Ga:Hf0.5Zr0.5O2 in the antipolar Pbca phase, 6.25 cation% Ga, with compensating V_O on 1.56% of O sites (clamped to the polar phase's (001) plane at -3% biaxial strain, in its own lowest orientation, one quasi-random Hf15Zr15Ga2O63 cell) was studied in r²SCAN+rVV10, where its effective coordination number (ECN) of Ga equals 5.2, its average bond distance of Ga to its bonded neighbors equals 1.990 Å, its effective coordination number (ECN) of Hf equals 6.8, its average bond distance of Hf to its bonded neighbors equals 2.126 Å, its effective coordination number (ECN) of Zr equals 6.6 and its average bond distance of Zr to its bonded neighbors equals 2.134 Å. monoclinic (P21/c) ZrO2 with Ga on 6.25% of the cation sites and compensating vacancies on 1.56% of the O sites (clamped to the polar phase's (001) plane at +3% biaxial strain, in its own lowest orientation, one quasi-random Zr30Ga2O63 cell) was studied in r²SCAN+rVV10, where its effective coordination number (ECN) of Ga equals 4.8, its average bond distance of Ga to its bonded neighbors equals 1.972 Å, its effective coordination number (ECN) of Zr equals 6.5, its average bond distance of Zr to its bonded neighbors equals 2.138 Å, its effective coordination number (ECN) of O equals 3.3 and its average bond distance of O to its bonded neighbors equals 2.131 Å. rs-GaN doped with 4.17 cation% Be and 4.17 anion% O (stress-free, one quasi-random Ga46Be2N46O2 cell) was studied in r²SCAN+rVV10, where its effective coordination number (ECN) of Ga equals 5.9, its average bond distance of Ga to its bonded neighbors equals 2.099 Å, its effective coordination number (ECN) of Be equals 3.0, its average bond distance of Be to its bonded neighbors equals 1.719 Å, its effective coordination number (ECN) of N equals 5.7 and its average bond distance of N to its bonded neighbors equals 2.079 Å. a rocksalt (RS) GaN supercell with 6.25 substitutional Zn atoms per 100 cation sites and 2.08 compensating vacancies per 100 N sites (stress-free, one quasi-random Ga45Zn3N47 cell) was studied in r²SCAN+rVV10, where its effective coordination number (ECN) of Ga equals 5.8, its average bond distance of Ga to its bonded neighbors equals 2.098 Å, its effective coordination number (ECN) of Zn equals 5.9, its average bond distance of Zn to its bonded neighbors equals 2.190 Å, its effective coordination number (ECN) of N equals 5.9 and its average bond distance of N to its bonded neighbors equals 2.102 Å. Within r²SCAN+rVV10, Y-doped wurtzite GaN with Y on 16.7% of cation sites (stress-free, one quasi-random Ga40Y8N48 cell) is found to have an effective coordination number (ECN) of Ga of 4.0, an average bond distance of Ga to its bonded neighbors of 1.959 Å, an effective coordination number (ECN) of Y of 4.0, an average bond distance of Y to its bonded neighbors of 2.214 Å, an effective coordination number (ECN) of N of 3.8 and an average bond distance of N to its bonded neighbors of 1.978 Å. Within r²SCAN+rVV10, layered hexagonal (held flat) GaN with Gd on 16.7% of the cation sites (clamped to the wurtzite phase's (0001) plane at +3% biaxial strain, one quasi-random Ga40Gd8N48 cell) is found to have an effective coordination number (ECN) of Ga of 3.4, an average bond distance of Ga to its bonded neighbors of 1.932 Å, an effective coordination number (ECN) of Gd of 4.5, an average bond distance of Gd to its bonded neighbors of 2.256 Å, an effective coordination number (ECN) of N of 3.1 and an average bond distance of N to its bonded neighbors of 1.951 Å. rock salt GaN with compensating vacancies on 4.17% of the cation sites and compensating vacancies on 4.17% of the N sites (stress-free, Ga46N46 cell) was studied in r²SCAN+rVV10, where its effective coordination number (ECN) of Ga equals 5.4, its average bond distance of Ga to its bonded neighbors equals 2.074 Å, its effective coordination number (ECN) of N equals 5.3 and its average bond distance of N to its bonded neighbors equals 2.074 Å. Within r²SCAN+rVV10, indium-doped zinc blende Ga0.75Sc0.25N, 2.08 at.% on the cation sublattice (stress-free, one quasi-random Ga35Sc12InN48 cell) is found to have an effective coordination number (ECN) of Ga of 4.0, an average bond distance of Ga to its bonded neighbors of 1.959 Å, an effective coordination number (ECN) of Sc of 4.0, an average bond distance of Sc to its bonded neighbors of 2.069 Å, an effective coordination number (ECN) of In of 4.0 and an average bond distance of In to its bonded neighbors of 2.122 Å. Within r²SCAN+rVV10, Sc-doped wurtzite GaN with Sc on 45.8% of cation sites (stress-free, one quasi-random Ga26Sc22N48 cell) is found to have an effective coordination number (ECN) of Ga of 4.0, an average bond distance of Ga to its bonded neighbors of 1.967 Å, an effective coordination number (ECN) of Sc of 4.0, an average bond distance of Sc to its bonded neighbors of 2.080 Å, an effective coordination number (ECN) of N of 3.9 and an average bond distance of N to its bonded neighbors of 2.011 Å. layered hexagonal (held flat) GaN with Sc on 41.7% of the cation sites (clamped to the wurtzite phase's (0001) plane at 0% biaxial strain, one quasi-random Ga28Sc20N48 cell) was studied in r²SCAN+rVV10, where its effective coordination number (ECN) of Ga equals 3.2, its average bond distance of Ga to its bonded neighbors equals 1.884 Å, its effective coordination number (ECN) of Sc equals 4.1, its average bond distance of Sc to its bonded neighbors equals 2.053 Å, its effective coordination number (ECN) of N equals 3.4 and its average bond distance of N to its bonded neighbors equals 1.942 Å. Er-doped wurtzite GaN with Er on 41.7% of cation sites (stress-free, one quasi-random Ga28Er20N48 cell) was studied in r²SCAN+rVV10, where its effective coordination number (ECN) of Ga equals 3.9, its average bond distance of Ga to its bonded neighbors equals 1.978 Å, its effective coordination number (ECN) of Er equals 4.0, its average bond distance of Er to its bonded neighbors equals 2.213 Å, its effective coordination number (ECN) of N equals 3.6 and its average bond distance of N to its bonded neighbors equals 2.042 Å. GaN:Si with compensating cation vacancies, layered hexagonal with the layers fixed flat, cation-site fractions 6.25% Si and 2.08% vacant (stress-free, one quasi-random Ga44Si3N48 cell) was studied in r²SCAN+rVV10, where its effective coordination number (ECN) of Ga equals 3.5, its average bond distance of Ga to its bonded neighbors equals 1.929 Å, its effective coordination number (ECN) of Si equals 3.7, its average bond distance of Si to its bonded neighbors equals 1.774 Å, its effective coordination number (ECN) of N equals 3.4 and its average bond distance of N to its bonded neighbors equals 1.915 Å. wurtzite GaN with Sc on 50% of the cation sites ((0001) film at 0% biaxial strain, one quasi-random Ga24Sc24N48 cell) was studied in r²SCAN+rVV10, where its effective coordination number (ECN) of Ga equals 4.0, its average bond distance of Ga to its bonded neighbors equals 1.966 Å, its effective coordination number (ECN) of Sc equals 4.0, its average bond distance of Sc to its bonded neighbors equals 2.087 Å, its effective coordination number (ECN) of N equals 3.9 and its average bond distance of N to its bonded neighbors equals 2.018 Å. Within r²SCAN+rVV10, h-BN-like GaN with 33.3% In substitution on the cation sublattice, layers constrained to be planar (clamped to the wurtzite phase's (0001) plane at -1% biaxial strain, one quasi-random Ga32In16N48 cell) is found to have an effective coordination number (ECN) of Ga of 3.1, an average bond distance of Ga to its bonded neighbors of 1.848 Å, an effective coordination number (ECN) of In of 3.5, an average bond distance of In to its bonded neighbors of 2.065 Å, an effective coordination number (ECN) of N of 3.0 and an average bond distance of N to its bonded neighbors of 1.890 Å. Within r²SCAN+rVV10, zinc blende GaN with Zn on 16.7% of the cation sites and Ta on 8.33% of the cation sites (stress-free, one quasi-random Ga36Zn8Ta4N48 cell) is found to have an effective coordination number (ECN) of Ga of 3.9, an average bond distance of Ga to its bonded neighbors of 1.944 Å, an effective coordination number (ECN) of Ta of 4.0, an average bond distance of Ta to its bonded neighbors of 1.943 Å, an effective coordination number (ECN) of Zn of 3.8 and an average bond distance of Zn to its bonded neighbors of 2.013 Å. Within r²SCAN+rVV10, Zn/Ti co-substituted wurtzite GaN with cation-site fractions of 8.33% Zn and 8.33% Ti ((0001) film at -2% biaxial strain, one quasi-random Ga40Zn4Ti4N48 cell) is found to have an effective coordination number (ECN) of Ga of 4.0, an average bond distance of Ga to its bonded neighbors of 1.925 Å, an effective coordination number (ECN) of Zn of 4.0, an average bond distance of Zn to its bonded neighbors of 1.999 Å, an effective coordination number (ECN) of Ti of 4.0 and an average bond distance of Ti to its bonded neighbors of 1.913 Å. Mg-substituted wurtzite GaN, 12.5% on cation sites, with 4.17% of N sites vacant to compensate (stress-free, one quasi-random Ga42Mg6N46 cell) was studied in r²SCAN+rVV10, where its effective coordination number (ECN) of Ga equals 3.9, its average bond distance of Ga to its bonded neighbors equals 1.943 Å, its effective coordination number (ECN) of Mg equals 3.2, its average bond distance of Mg to its bonded neighbors equals 1.996 Å, its effective coordination number (ECN) of N equals 4.0 and its average bond distance of N to its bonded neighbors equals 1.948 Å. In-doped rocksalt GaN with 8.33% of the cation sites substituted (stress-free, one quasi-random Ga44In4N48 cell) was studied in r²SCAN+rVV10, where its effective coordination number (ECN) of Ga equals 5.9, its average bond distance of Ga to its bonded neighbors equals 2.114 Å, its effective coordination number (ECN) of In equals 6.0, its average bond distance of In to its bonded neighbors equals 2.225 Å, its effective coordination number (ECN) of N equals 5.9 and its average bond distance of N to its bonded neighbors equals 2.121 Å. Within r²SCAN+rVV10, h-BN-like GaN with 8.33% Sc substitution on the cation sublattice, layers constrained to be planar (clamped to the wurtzite phase's (0001) plane at +2% biaxial strain, one quasi-random Ga44Sc4N48 cell) is found to have an effective coordination number (ECN) of Ga of 3.2, an average bond distance of Ga to its bonded neighbors of 1.890 Å, an effective coordination number (ECN) of Sc of 4.3, an average bond distance of Sc to its bonded neighbors of 2.071 Å, an effective coordination number (ECN) of N of 3.2 and an average bond distance of N to its bonded neighbors of 1.900 Å. Within r²SCAN+rVV10, La-doped wurtzite GaN with La on 33.3% of cation sites ((0001) film at -3% biaxial strain, one quasi-random Ga32La16N48 cell) is found to have an effective coordination number (ECN) of Ga of 3.8, an average bond distance of Ga to its bonded neighbors of 1.957 Å, an effective coordination number (ECN) of La of 4.1, an average bond distance of La to its bonded neighbors of 2.381 Å, an effective coordination number (ECN) of N of 3.1 and an average bond distance of N to its bonded neighbors of 1.995 Å. zinc blende GaN with Ca on 12.5% of the cation sites and compensating vacancies on 4.17% of the N sites (stress-free, one quasi-random Ga42Ca6N46 cell) was studied in r²SCAN+rVV10, where its effective coordination number (ECN) of Ga equals 3.8, its average bond distance of Ga to its bonded neighbors equals 1.943 Å, its effective coordination number (ECN) of Ca equals 3.5, its average bond distance of Ca to its bonded neighbors equals 2.270 Å, its effective coordination number (ECN) of N equals 3.7 and its average bond distance of N to its bonded neighbors equals 1.952 Å. layered hexagonal (held flat) GaN with Gd on 8.33% of the cation sites (stress-free, one quasi-random Ga44Gd4N48 cell) was studied in r²SCAN+rVV10, where its effective coordination number (ECN) of Ga equals 3.6, its average bond distance of Ga to its bonded neighbors equals 1.953 Å, its effective coordination number (ECN) of Gd equals 4.6, its average bond distance of Gd to its bonded neighbors equals 2.253 Å, its effective coordination number (ECN) of N equals 3.5 and its average bond distance of N to its bonded neighbors equals 1.960 Å. Within r²SCAN+rVV10, Y,Ga-codoped polar orthorhombic (Pca2_1) Hf0.5Zr0.5O2 with Y on 3.12% and Ga on 3.12% of the cation sites and compensating vacancies on 1.56% of the O sites (stress-free, one quasi-random Hf15Zr15YGaO63 cell) is found to have an effective coordination number (ECN) of Ga of 4.4, an average bond distance of Ga to its bonded neighbors of 1.941 Å, an effective coordination number (ECN) of O of 3.4 and an average bond distance of O to its bonded neighbors of 2.132 Å. Within r²SCAN+rVV10, Be-doped GaN in the planar-constrained layered hexagonal phase (18.8% cation substitution, compensating vacancies at 6.25% of N sites) (stress-free, one quasi-random Ga39Be9N45 cell) is found to have an effective coordination number (ECN) of Ga of 3.8, an average bond distance of Ga to its bonded neighbors of 1.951 Å, an effective coordination number (ECN) of Be of 2.9, an average bond distance of Be to its bonded neighbors of 1.720 Å, an effective coordination number (ECN) of N of 3.5 and an average bond distance of N to its bonded neighbors of 1.888 Å. Within r²SCAN+rVV10, B-doped wurtzite GaN with B on 6.25% of cation sites (stress-free, one quasi-random Ga45B3N48 cell) is found to have an effective coordination number (ECN) of Ga of 4.0, an average bond distance of Ga to its bonded neighbors of 1.940 Å, an effective coordination number (ECN) of B of 4.0, an average bond distance of B to its bonded neighbors of 1.653 Å, an effective coordination number (ECN) of N of 3.8 and an average bond distance of N to its bonded neighbors of 1.902 Å. Ca/Zr co-substituted GaN in the layered hexagonal phase, kept flat, with cation-site fractions of 8.33% and 8.33%, respectively (stress-free, one quasi-random Ga40Ca4Zr4N48 cell) was studied in r²SCAN+rVV10, where its effective coordination number (ECN) of Ga equals 3.6, its average bond distance of Ga to its bonded neighbors equals 1.966 Å, its effective coordination number (ECN) of Ca equals 4.7, its average bond distance of Ca to its bonded neighbors equals 2.264 Å, its effective coordination number (ECN) of Zr equals 4.5 and its average bond distance of Zr to its bonded neighbors equals 2.110 Å. Within r²SCAN+rVV10, yttrium-doped zinc blende GaN, 25 at.% on the cation sublattice (stress-free, one quasi-random Ga36Y12N48 cell) is found to have an effective coordination number (ECN) of Ga of 4.0, an average bond distance of Ga to its bonded neighbors of 1.968 Å, an effective coordination number (ECN) of Y of 4.0, an average bond distance of Y to its bonded neighbors of 2.215 Å, an effective coordination number (ECN) of N of 3.7 and an average bond distance of N to its bonded neighbors of 2.000 Å. ZB GaN containing germanium dopants on 6.25% of cation sites and compensating cation vacancies at a site fraction of 2.08% (stress-free, one quasi-random Ga44Ge3N48 cell) was studied in r²SCAN+rVV10, where its effective coordination number (ECN) of Ga equals 4.0, its average bond distance of Ga to its bonded neighbors equals 1.942 Å, its effective coordination number (ECN) of Ge equals 3.9, its average bond distance of Ge to its bonded neighbors equals 1.872 Å, its effective coordination number (ECN) of N equals 3.9 and its average bond distance of N to its bonded neighbors equals 1.936 Å. Gd-doped wurtzite Ga0.75Sc0.25N with Gd on 16.7% of cation sites (stress-free, one quasi-random Ga28Sc12Gd8N48 cell) was studied in r²SCAN+rVV10, where its effective coordination number (ECN) of Ga equals 3.9, its average bond distance of Ga to its bonded neighbors equals 1.970 Å, its effective coordination number (ECN) of Gd equals 4.1, its average bond distance of Gd to its bonded neighbors equals 2.253 Å, its effective coordination number (ECN) of Sc equals 4.0 and its average bond distance of Sc to its bonded neighbors equals 2.097 Å. Within r²SCAN+rVV10, sphalerite-structure GaN:(Zn,Ta) with 8.33 at.% Zn and 4.17 at.% Ta relative to all cations (stress-free, one quasi-random Ga42Zn4Ta2N48 cell) is found to have an effective coordination number (ECN) of Ga of 3.9, an average bond distance of Ga to its bonded neighbors of 1.944 Å, an effective coordination number (ECN) of Ta of 4.0, an average bond distance of Ta to its bonded neighbors of 1.944 Å, an effective coordination number (ECN) of Zn of 3.9 and an average bond distance of Zn to its bonded neighbors of 2.016 Å. Within r²SCAN+rVV10, Yb-doped rocksalt GaN with 8.33% of the cation sites substituted (stress-free, one quasi-random Ga44Yb4N48 cell) is found to have an effective coordination number (ECN) of Ga of 5.9, an average bond distance of Ga to its bonded neighbors of 2.116 Å, an effective coordination number (ECN) of Yb of 6.0, an average bond distance of Yb to its bonded neighbors of 2.265 Å, an effective coordination number (ECN) of N of 5.8 and an average bond distance of N to its bonded neighbors of 2.125 Å. Y-doped wurtzite GaN with Y on 16.7% of cation sites ((0001) film at +1% biaxial strain, one quasi-random Ga40Y8N48 cell) was studied in r²SCAN+rVV10, where its effective coordination number (ECN) of Ga equals 4.0, its average bond distance of Ga to its bonded neighbors equals 1.967 Å, its effective coordination number (ECN) of Y equals 4.0, its average bond distance of Y to its bonded neighbors equals 2.225 Å, its effective coordination number (ECN) of N equals 3.8 and its average bond distance of N to its bonded neighbors equals 1.987 Å.